Calculated properties

compound  space group  system  functional  remark  angle of the mode eigenvector to a ⟨110⟩ axis at the defect's carbon atom [degrees]
cubic C (carbon)  Fd-3m  interstitial carbon paired with a substitutional arsenic dopant (C_i–As_C), charge 0, Cs symmetry, local vibrational mode: the 3rd highest of 4 found about its light atoms  r2SCAN  the defect's name may not fit its relaxed structure; the defect has a further local mode, which wasn't calculated  3